First-principles data

When BaBi<sub>2</sub>O<sub>6</sub> (space group P-31m, no. 162) is calculated with SevenNet-0 (machine-learned potential), the volume per atom is 18.1 Å^3/atom.
We ran rev-vdW-DF2 on Mo2GaC (space group R3m) and found that its volume per atom is 13.1 Å^3/atom.